KNi2Se2 in I4/mmm, +2.4% biaxial strain in the (001) plane, other dimensions held by GGA-PBE → D(E) averaged from about 0.2 eV below to about 0.2 eV above EF 1.253 states/eV per atom, strain energy 6.566 meV per atom, mean biaxial stress (tension positive) 1.922 GPa
hexagonal MoWCo6 in P-6m2 by GGA-PBE → D(E) averaged from about 0.2 eV below to about 0.2 eV above EF 0.711 states/eV per atom, spin polarization P close to the Fermi level -11.51 %, largest local spin magnetic moment μ_spin 0.396 μ_B